Computed values

We ran r2SCAN meta-GGA on K2TeS3 (P21/c) and found that its magnetization M is 0.00 μB per atom.

We ran DFT (PBEsol) on In3Se4 (R-3m, no. 166) and found that its electron-phonon resistivity at 300 K along the direction of highest conductivity is 40.99 μΩ cm, its ratio of the largest to the smallest principal resistivity is 4.52, its phonon-limited electrical resistivity at 77 K from the Ziman formula is 11.81 μΩ cm, its phonon-limited temperature coefficient of resistivity α (300 K) is 0.343 % per K, its Drude scattering time τ at 300 K is 7.6 fs and its plasma frequency (PBEsol) is 3.41 eV.

We ran r2SCAN meta-GGA on LiTi3O6 (C2/m, no. 12) (remark: the magnetic order is undecided) and found that its magnetization M is 0.04 μB per atom.

We ran HSE06 hybrid DFT on RbK2Ho(PO4)2 (P-3m1) (remark: 4f levels left out) and found that its computed band gap Eg is 6.75 eV.